[WC] SiO2 (No. 180) (remark: doubtful: it includes the strain energy of another functional's geometry): total energy with respect to the C2/c structure = 5.52 meV atom⁻¹